Calculated properties

formula & theory & remark & bond dissociation enthalpy at 298 K [kJ mol⁻¹] \\
\hline
gas-phase reaction GaMe2(OMe) → GaMe2 + OMe & CCSD(T)//PBE0-D3(BJ) & not checked against measurements & 408.4 \\